First-principles data

compound & case & method & remark & Bi 4f binding energy minus that of bismuth substituting for silicon in charge state +1 [eV] \\
\hline
diamond cubic Si & bismuth-nitrogen pair (Bi(Si)–N(Si)), charge 0, atom: Bi with 3 Si at 2.63 Å and 1 N at 2.97 Å, part of the defect & HSE06 ΔSCF on r2SCAN geometries & such values missed their lab check, which had only other elements; one k-point can split like atoms by about 0.3 eV; the frozen core may make Bi's shifts too large & -1.02 \\